{"formula": "Ag2GaAlO4", "sg": "P-3m1", "xc": "DFT (LDA)", "formation energy per atom [eV per atom]": -1.8}
{"formula": "In2Sb2SeTe5", "sg": "Cm", "xc": "PBE+D3(BJ)", "formation energy per atom [eV per atom]": -0.2}